Calculations on Rb3La2ErSe6 (C2/m) with HSE06 (remark: 4f levels left out) yield a theoretical minimum vertical gap between the valence and conduction bands of 3.22 eV.
With HSE06, we obtain for NiCoCrO4 (nickel cobalt chromium oxide) (No. 76) a theoretical minimum vertical gap between the valence and conduction bands of 3.23 eV.
Calculations on Tl2Rh2NpS6 (thallium rhodium neptunium sulfide) (No. 12) with HSE06 yield a theoretical minimum vertical gap between the valence and conduction bands of 1.55 eV.
With HSE06, we obtain for La2AgCuO2Te2 (P-4m2) a theoretical minimum vertical gap between the valence and conduction bands of 2.60 eV, a theoretical band gap with SOC of 2.15 eV and a theoretical smallest same-k valence-to-conduction gap with SOC of 2.36 eV.